## (001) Pt2NiCu3 surface in I41/amd, 16.5 Å thick film
PBEsol results
density of states N(E) averaged over approximately E_F ± 0.2 eV: 1.055 states/eV per atom

## CaMg5As4 in P-3m1, magnesium-site aluminum (AlMg) (site 1 of 3), substituted fraction x = 1/35
HSE06 results
theoretical largest energy gap near the Fermi level: 0.513 eV
theoretical E_gap (HOMO-LUMO): 0.389 eV
total magnetization of the cell: 1 μ_B
largest on-site spin moment: 0.333 μ_B